r2SCAN on r2SCAN+rVV10 geometries run on freestanding (101)-oriented tetragonal ZrO2 (P42/nmc) thin film with a thickness of 6 cation layers, indexed on a 3.6 × 3.6 × 5.2 Å cell, bare, doped with 1 Sr for Zr and 1 O vacancy per 45 Å² cell, dopants in the second cation layer (remark: not checked against measurements) finished: dissolution energy of rocksalt SrO with displaced host cations forming monoclinic ZrO2 = -0.631 eV per Sr, Δ(E_vac,near − E_vac,far) on doping (faces near to and far from the dopants) = -0.85 eV